First-principles data

Q: What does r2SCAN meta-GGA give for ordered GdAgSe0.5S1.5 (space group Cm, no. 8)?
A: The principal EFG component Vzz at the Ag site is 6.40 ×10²¹ V/m², the EFG asymmetry parameter η at the Ag site is 0.08, the principal EFG component Vzz at the Se site is 8.92 ×10²¹ V/m² and the EFG asymmetry parameter η at the Se site is 0.69.